GGA-PBEsol gives ScTlSe$_2$ [#166] an E$_{form}$ of -1.24 eV/atom.
PET-OMat-S+D3(BJ) (machine-learned potential) predicts that ScYN$_2$ [#5] has an E$_{form}$ of -1.98 eV/atom.
SevenNet-0 (machine-learned potential) gives Ag$_2$SnTe$_3$ [#44] an E$_{form}$ of -0.16 eV/atom.
PET-OMat-S+D3(BJ) (machine-learned potential) gives Na2Se2S [Cmc21] an E$_{form}$ of -0.70 eV/atom.